Computed values

crystal & symmetry & system & theory & result \\
\hline
Cd$_{2}$TaNbO$_{7}$ & Imma, no. 74 & (010)-oriented surface & r²SCAN & ionization energy 6.18 eV \\
Ag3VO4 & P-43n & - & r²SCAN & density 6.41 g/cm³; cohesive energy 4.31 eV/atom \\
CdSnO$_{2}$(OH)$_{2}$ & Cm, no. 8 & - & r²SCAN & shear modulus 40 GPa; Young's modulus 103 GPa \\
PbCdTeO$_{6}$ & P$\bar{3}$1c, no. 163 & - & r²SCAN & bulk modulus 140 GPa \\